{"formula": "aluminum nitride", "case": "ε = +2.4% along [0001], all other strain components zero", "experimental value": "unstrained AlN (2H, P63mc): band gap = 6.2 eV (300 K)", "xc": "WC", "computed smallest direct gap [eV]": 4.012}